Q: What does DFT (PBE) give for Al₃P₂As [P3m1, No. 156]?
A: The lowest zone-center optical phonon frequency (negative if imaginary) is 53.80 cm⁻¹ and the direction-averaged optical dielectric constant is 8.588.

Task: estimate the r2SCAN meta-GGA result for RbScHf2O6 [Amm2] (remark: doubtful).
Answer: average electron effective mass 2.01 m_e

Task: estimate the DFT (PBEsol) result for RuSr₂O₂S₂ [I4/mmm, No. 139] (+1.5% biaxial strain in the (110) plane).
Answer: net magnetization 0.26 Bohr magnetons per atom

Task: estimate the DFT (PBEsol) result for TiZrPb₂O₆ [P4mm, No. 99] (-1.5% biaxial strain in the (001) plane).
Answer: strain energy 3.653 meV per atom and mean in-plane stress σ∥ (positive = tensile) -2.719 GPa